Computed values

## CdHfN2 in P3m1, on the lattice of ZnHfN2
PBEsol results
elastic constant C11: 465.7 GPa
elastic constant C12: 213.2 GPa
elastic constant C13: 243.2 GPa
elastic constant C33: 489.5 GPa
elastic constant C44: -107.0 GPa

## VLaO₄ in No. 88
PET-OMAD-S (machine-learned potential) results
elastic constant C11: 162.8 GPa
elastic constant C12: 157.3 GPa
elastic constant C13: 81.76 GPa
elastic constant C33: 146.1 GPa
elastic constant C44: 23.49 GPa

## InLaGeN₂O₂ in No. 156, with the lattice vectors of LaYGeN₂O₂
MACE-MPA-0 (machine-learned potential) results
elastic constant C11: 78.84 GPa
elastic constant C12: 107.8 GPa
elastic constant C13: 58.36 GPa
elastic constant C33: 168.0 GPa
elastic constant C44: 14.28 GPa

## Ca₂BO₃F in No. 167
AM05 results
elastic constant C11: 80.00 GPa
elastic constant C12: 42.89 GPa
elastic constant C13: 44.25 GPa
elastic constant C33: 77.57 GPa
elastic constant C44: 0.44 GPa